Simulation summary

crystal & symmetry & system & method & calculated smallest direct gap [eV] \\
\hline
ordered AlP0.5Sb0.5 & R3m, no. 160 & (0001) in-plane biaxial strain of +1% & GW (G0W0 from PBE) & 1.084 \\